First-principles data

[GGA-PBE] Ta2TiVSe8 (tantalum titanium vanadium selenide) (C2/m, no. 12) (remark: doubtful: it includes the strain energy of another functional's geometry): formation enthalpy = -0.70 eV/atom
[GGA-PBE] Cu2FeSnS4 (copper iron tin sulfide) (Fmm2, no. 42), Pd atom occupying a Cu lattice site, site fraction 1/8 (remark: doubtful): net magnetic moment of the simulation cell (spin only) = 0.004 Bohr magnetons, largest on-site spin moment = 2.844 Bohr magnetons
[r²SCAN] PtNi3Si4 (platinum nickel silicide) (Pm, no. 6), Au atom occupying a Ni lattice site (site 2 of 3), doped with 16.7% gold: lattice parameter a = 5.317 Å, lattice constant b = 3.460 Å, lattice constant c = 5.793 Å, mean distance between the dopant and its 10 nearest neighbours = 2.655 Å, change in cell volume per atom = 4.652 %
[HSE06@PBE] Al2SiO5 (Pnnm, no. 58), neutral vacancy on the O sublattice (site 2 of 4), supercell size: 32 atoms: calculated largest gap near EF = 5.126 eV, calculated HOMO-LUMO energy gap ΔEHL = 5.126 eV; vs measured: undoped Al2SiO5 (andalusite, Pnnm): band gap 9.2 eV (300 K, normal-incidence specular reflectance)
[GGA-PBEsol] Sr2PbO4-type Cd2SnO4: bulk modulus B = 149 GPa
[PET-OMat-S (machine-learned potential)] CrTaC2 (P-6): GH = 100.2 GPa, Young's modulus (Voigt–Reuss–Hill average) = 269.9 GPa, elastic stiffness c11 = 393.8 GPa, elastic stiffness c12 = 275.0 GPa, elastic stiffness c13 = 186.2 GPa, elastic stiffness c33 = 575.1 GPa
[GGA-PBEsol] Sn2SSe (Pmn21), (100) surface, 8.2 Å film (remark: doubtful: it includes the strain energy of another functional's geometry): surface energy γ = 0.42 J m-2
[LDA] ordered Mg2Si0.75Ge0.25 (Pm-3m, no. 221): transverse sound velocity vt of the polycrystalline aggregate = 4.587 km/s, ΘD (elastic) = 546.0 K
[GGA-PBEsol] Tl3ClBr2 (P-6m2), Se substituting for Br, 1 in 8 (remark: doubtful: the moment doesn't fit the electron count, so bands are partly filled on this k-mesh): net magnetic moment of the simulation cell (spin only) = 0.668 Bohr magnetons, largest on-site spin moment = 0.163 Bohr magnetons
[LAK] BeSiP2, slab model of the (11-20) surface, approximately 11 Å thick, indexed in the ordered unit cell, with Sb on the outermost P sites: electron affinity = 4.54 eV
[PET-OMat-S (machine-learned potential)] HfZr2N3 (hafnium zirconium nitride) (I4/mmm, no. 139): average volume per atom = 12.0 A^3/atom
[non-SCC DFTB+LJ (tight binding)] wurtzite BN: calculated E_gap = 8.48 eV; vs measured: BN (phase not stated): band gap 6.4 eV (300 K, indirect)